Calculations on a Cu2HgGeTeS3(1 1 0) slab [Cm] with HSE06, as a correction to r2SCAN+rVV10 (remark: from the mean of two faces 0.6 eV apart; a learned potential puts a cut that couldn't be used 0.08 J/m² lower) yield an IP_HSE06 of 5.19 eV and an electron affinity χ of the lowest-energy surface calculated with HSE06 of 4.17 eV.